WC predicts that a neutral In vacancy (V_In) (next to 3 As and 1 P) in In3PAs2 (P3m1, No. 156) (24 atoms per supercell) has a theoretical HOMO-LUMO gap of 0.000 eV.